First-principles data

| Crystal | Symmetry | System | Method | Remark | Result |
|---|---|---|---|---|---|
| LaCuSi | P63/mmc | - | PBEsol | - | D_calc 6.16 g/cm³; signed distance to the hull of all other phases (positive above) -19 meV/atom; Fermi-level density of states 0.37 per eV per atom |
| orthorhombic Ga3BN4 | Pmn21, no. 31 | - | r²SCAN | - | enthalpy of formation -0.69 eV per atom |
| rhombohedral Mg2TeS | R3m, no. 160 | temperature: 300, grain: 20, mass of: S, mass: 127.6 | Boltzmann equation in r2SCAN+rVV10, with S's mass set to 127.6 | - | mean LTC at room temperature and 20 nm grain size from BTE calculations with the r2SCAN meta-GGA after changing one element's atomic mass 3.25 W/m·K |
| Sc2GeO5 | Amm2 | - | r²SCAN | - | enthalpy of formation -3.00 eV per atom |
| hexagonal LaAu2Zn3(10-10) surface | P6/mmm, no. 191 | - | r²SCAN | - | surface energy γ 1.05 J m-2 |
| Zn2TeS | I-42d | temperature: 300 | Boltzmann equation in r2SCAN | - | mean κ_lat at room temperature obtained by solving the phonon Boltzmann equation with r2SCAN force constants 14.37 W/m·K; smallest principal value of the lattice thermal conductivity tensor at room temperature calculated with the r²SCAN functional 14.3 W/m·K; max/min LTC anisotropy at room temperature (DFT-r2SCAN + BTE) 1.02; mean relative spectral width of the phonon modes at room temperature from Boltzmann transport theory at the r²SCAN level 1.53 %; off-diagonal share of the lattice thermal conductivity at room temperature from r2SCAN Boltzmann transport 0.94 % |
| tetragonal Zn2SnSiP4 | I-4, no. 82 | - | HSE06 | - | calculated minimum direct band gap 2.17 eV; calculated band gap with SOC 1.92 eV |
| Ca3AlN3 | P21/c | (001) surface | r²SCAN | - | surface energy γ 1.09 J m-2 |
| magnesium metagermanate ilmenite | - | - | Boltzmann equation in r2SCAN+rVV10 | - | off-diagonal share of the lattice thermal conductivity at room temperature from r2SCAN Boltzmann transport 1.97 %; max/min LTC anisotropy at room temperature (DFT-r2SCAN + BTE) 1.24; lattice contribution to the thermal conductivity along the least conducting axis at room temperature, calculated by solving the BTE with the r²SCAN functional 15.63 W/m·K; mean relative spectral width of the phonon modes at room temperature from Boltzmann transport theory at the r²SCAN level 1.10 %; mean phonon thermal conductivity κph at room temperature calculated using r2SCAN with van der Waals corrections 18.1 W/m·K |
| rhombohedral La2NiOsO6 | R-3, no. 148 | - | r²SCAN | - | D_calc 8.43 g/cm³; signed distance to the hull of all other phases (positive above) 57 meV/atom; E_coh 6.22 eV per atom |
| monoclinic Pb4SiS6 | Cc, no. 9 | - | r2SCAN+rVV10 | - | modulus of elasticity in shear 12 GPa; E 32 GPa |
| tetragonal FeCo2 | I4/mmm, no. 139 | - | r2SCAN, from the optical spectrum | - | free-carrier plasma frequency ωp 7.28 eV |
| orthorhombic Ca2Si | Pnma | (011) surface | r2SCAN+rVV10 | - | surface energy γ 0.91 J m-2 |
| tetragonal Li2ZnSnSe4(211) surface | I-4, no. 82 | - | r2SCAN+rVV10 | - | surface energy γ 0.62 J m-2 |
| rhombohedral ZnPtO3 | R3c, no. 161 | - | r²SCAN | - | enthalpy of formation -0.99 eV per atom |
| hexagonal Rb2Te2(21-30) surface | P-62m, no. 189 | - | r2SCAN+D3 | may be polar | surface energy γ 0.29 J m-2 |